Calculations on Sr3Ca2Al5Sn (#187) with v2-sregTM yield a DOS within ~0.4 eV of E_F of 0.409 states/eV per atom.
With DFT-PBEsol, we obtain for Co_Ni (site 1 of 3) in Ni7Ge (#187) (x_Co = 4.76%) a DOS within ~0.4 eV of E_F of 1.322 states/eV per atom, a spin polarisation near the Fermi level of -40.33 %, a net spin magnetic moment per cell of 8.844 Bohr magnetons and a maximum atom-resolved spin moment of 1.826 Bohr magnetons.
With DFT-r2SCAN, we obtain for V_La⁰ in LaIr2Ge (#141) (32-atom supercell) a DOS within ~0.4 eV of E_F of 0.447 states/eV per atom.
Calculations on IrWO5 (Amm2) with DFT-r2SCAN yield a DOS within ~0.4 eV of E_F of 0.247 states/eV per atom.
With DFT-HSE06, we obtain for a neutral Cu vacancy (next to 10 Cu and 2 Si) in Cu7Si (Fm-3m) (32-atom cell) a DOS within ~0.4 eV of E_F of 0.203 states/eV per atom.
With SOGGA11, we obtain for ZnLaSn (I4/mmm) (remark: doubtful) a DOS within ~0.4 eV of E_F of 0.515 states/eV per atom.
Calculations on Al_In⁰ in Hf9In2Al (#123) (24-atom supercell) with OFR2 yield a DOS within ~0.4 eV of E_F of 0.855 states/eV per atom.
With DFT-PBEsol, we obtain for CrWCo10 (#8) (remark: doubtful: it relaxed to a cell whose proportions differ from the given one's by over 8%) a DOS within ~0.4 eV of E_F of 1.199 states/eV per atom, a spin polarisation near the Fermi level of -13.54 %, a maximum atom-resolved spin moment of 1.433 Bohr magnetons and an energy of mixing ΔE_mix (reference states: CrCo5 and WCo5, both in space group Amm2) of -2.532 meV atom⁻¹.